DFT results

Q: What does MS-PBEl give for SnPtS4 [P3m1] (superlattice with 1/1 periodicity) (remark: doubtful: it includes the strain energy of another functional's geometry)?
A: The heat of formation is -0.30 eV atom⁻¹.